Computed values

monoclinic Ni4Rh2Zn [C2/m] by HSE06 => theoretical E_g 0.00 eV
orthorhombic Rb2CaZnAs2 [Ibam] by r²SCAN+rVV10 => As 4p PDOS per atom integrated over occupied states 4.8, centroid of the occupied As 4p PDOS (E_VBM = 0) -1.23 eV
PbMgI4 [C2/m] by r²SCAN+rVV10 => hole eff. mass (9° from c) 0.45 m₀, b-axis hole effective mass 1.2 m₀, effective mass of holes at 9° to the bc-plane normal 1.4 m₀
monoclinic Ba3Ga4Al2 [C2/m] by r²SCAN => real relative permittivity (n² − k²) at 633 nm 4.3, imaginary part of the dielectric function at 633 nm 16
RbTlPtF6 [P312] by r²SCAN => convex hull distance ΔE_hull 71 meV per atom, crystal binding energy relative to isolated atoms 3.59 eV/atom, density 5.31 g cm⁻³, spin-orbit-corrected formation energy per atom -2.048 eV/atom
Hf6AgAs2 [P-62m] by r²SCAN (remark: metallic, and in good metals electrons carry most of the heat) => B/G ratio 2.07, longitudinal elastic wave velocity (v_l) 4.27 km s⁻¹, transverse wave speed c_T 2.32 km s⁻¹, average elastic wave velocity v_m 2.58 km s⁻¹, Debye temperature T_D 285 K, κ_L,min 0.68 W m⁻¹ K⁻¹
Nb2WMo [P4/mmm] by r²SCAN => shear modulus G 79.7 GPa, modulus of elasticity 215 GPa, Poisson ratio (ν) 0.35, density 11.5 g cm⁻³, K 236 GPa, universal anisotropy factor A_U 0.59
tetragonal Ti4VSi3 [I4/mcm] by r²SCAN => imaginary part of the interband dielectric function at 3 eV 16, imaginary part of the interband dielectric function at 5 eV 8.5